Calculated properties

According to LDA, the (110) surface of TaPt (P4/mmm) (9.9 Å film) (remark: doubtful: it includes the strain energy of another functional's geometry) has a surface energy of 3.25 J/m2.
According to vdW-DF2, a (100)-oriented Zn5SeTe4 surface (I-4m2) (4.2 Å slab) (remark: doubtful: it includes the strain energy of another functional's geometry) has a surface energy of 0.22 J/m2.